First-principles data

* Sr2CaMoO6 (Pmmn), p-type carriers: r²SCAN + SOC S at carrier concentration 1e+18 cm⁻³ and T = 900 K 806 μV/K, S at carrier concentration 1e+19 cm⁻³ and T = 900 K 608 μV/K, S at carrier concentration 1e+20 cm⁻³ and T = 900 K 410 μV/K, S at carrier concentration 1e+21 cm⁻³ and T = 900 K 220 μV/K
* LaInTeO6 (P-31c): r2SCAN meta-GGA percent a-axis strain at 1% volumetric strain 0.20, percentage change in lattice constant c for a volume change of 1% 0.61
* Ba2HfTe2S2 (I4/mmm): HSE06 + SOC number density of carriers of each sign without doping at 300 K 2.2e+14 cm^-3, number density of carriers of each sign without doping at 600 K 1.4e+17 cm^-3, number density of carriers of each sign without doping at 900 K 1.7e+18 cm^-3
* C5H8ClN3 (C2/m): r²SCAN and r²SCAN+rVV10 highest longitudinal-optic (LO) polar mode frequency 3592 1/cm
* SrAuBi2 (Cmcm): r²SCAN+rVV10 N(EF) including spin-orbit coupling 0.35 per eV per atom
* CuGaSeS (Cc), p-type carriers: HSE06 + SOC S at carrier concentration 1e+18 cm⁻³ and T = 300 K 459 μV/K, S at carrier concentration 1e+19 cm⁻³ and T = 300 K 272 μV/K, S at carrier concentration 1e+20 cm⁻³ and T = 300 K 136 μV/K, S at carrier concentration 1e+21 cm⁻³ and T = 300 K 64 μV/K
* Ca4PdO6 (R-3c), at 300 K: r2SCAN meta-GGA κ_lat 4.1 W/m·K, isotopically pure κph 4.1 W/m·K, κL at 100 nm grain size 3.4 W/m·K, thermal diffusivity α (lattice only) 1.5 mm²/s, isochoric heat capacity per unit volume 2.66 MJ/(m³ K), anharmonic phonon linewidth as a percentage of phonon frequency (weighted by heat capacity) 2.1
* Ag2HgGeO4 (Fmm2): r²SCAN + SOC (remark: The undoped crystal's own electrons and holes change the coefficient by 10 μV/K or more up to 10²¹ per cm³ at 300 K, up to 10²¹ at 600 K and up to 10²¹ at 900 K, and the second set's often at heavier doping and lower temperature too. Those values, of which some even have their sign reversed, hang on the overlap, and on giving electrons and holes the same relaxation time. r2SCAN can close a real gap. HSE06 gives these bands a gap of 0.81 eV) undoped Seebeck coefficient at 300 K in the density-of-states scattering model -51 μV/K, undoped Seebeck coefficient at 600 K in the density-of-states scattering model -42 μV/K, undoped Seebeck coefficient at 900 K in the density-of-states scattering model -43 μV/K